First-principles data

trigonal HfZrS3Se (P3m1), P dopant on a Se site (PSe), 1 in 4 by PBE+D3(BJ) => substitution energy E_sub 2.1 eV
rhombohedral TiBi2AlO6 (R-3) by MACE-MPA-0 (machine-learned potential) (remark: doubtful: the cell is unstable against strain in DFT) => G_Hill 46.75 GPa, Hill Young's modulus EH 124.4 GPa, single-crystal elastic constant C11 205.2 GPa, single-crystal elastic constant C12 124.6 GPa, single-crystal elastic constant C13 70.11 GPa, single-crystal elastic constant C33 179.8 GPa
rhombohedral V2CSi (R-3m), (11-20) surface plane, 5.7 Å film by DFT-r2SCAN => work function Φ 3.9 eV
trigonal Sn2PbSeTe2 (P3m1), (11-20) surface plane, 4.4 Å film by HSE06@PBE => CBM depth below vacuum 3.4 eV
tetragonal TiVO4 (I-4m2), (100) surface plane, 5.7 Å film by DFT-PBEsol => density of states within about 0.2 eV of the Fermi energy 0.290 states/eV per atom, spin polarization P close to the Fermi level 78.99 %, highest spin moment of any atom 0.834 μB
monoclinic InAlN2 (Pm) by DFT-PBE => computed bandgap energy 0.9 eV; vs experimental value: Al0.5In0.5N (alloy, wurtzite, P63mc): optical gap = 2.56 eV (film, sputtered on sapphire, degenerate n-type 10^20-10^21 cm-3, Burstein-Moss shifted)
TiO2(B) (C2/m), (100) surface plane, 5.9 Å film by DFT-PBE => E_vac − E_VBM 7.9 eV; vs experimental value: TiO2 (anatase, I41/amd): ionisation energy = 7.3 eV (valence band maximum relative to vacuum)
hexagonal TaMoC2 (P-6m2), (11-20) surface plane, 4.4 Å film by PET-MAD-S 1.6 (machine-learned potential) => E_surf 3.3 J m⁻²
wurtzite AlP (P6_3mc), neutral Al vacancy (VAl), 36-atom cell by DFT-PBE (remark: doubtful: the moment doesn't fit the electron count, so bands are partly filled on this k-mesh) => total magnetization of the cell 1.499 μB, highest spin moment of any atom 0.257 μB
TaSeSI2, two-dimensional crystal by DFT-PBEsol => CBM depth below vacuum 3.6 eV
orthorhombic SrH4O3 (Pmc2_1) by PBE+D3(BJ) => computed maximum gap around the Fermi energy 4.456 eV, computed electronic gap between occupied and empty levels 4.456 eV
tetragonal K5SrCaP3 (I-4m2) by DFT-PBEsol => atomic volume 32 Å³ per atom
trigonal MoSSe (P-3m1), two-dimensional crystal, 2 layers by rev-vdW-DF2 => E_vac − E_VBM 6.0 eV
monoclinic Sn2GeSiO8 (C2), neutral Ge-on-Sn antisite (GeSn), 24-atom cell by DFT-PBE => computed maximum gap around the Fermi energy 2.865 eV, computed electronic gap between occupied and empty levels 2.865 eV
orthorhombic MoVS4 (Pmmn), two-dimensional crystal, 2 layers by PBE+D3(BJ) => cleavage energy 0.6 J m⁻²
Sr2F3Cl (R3m), (11-20) surface, 6.3 Å film by PBE0@PBE => computed direct band gap 6.910 eV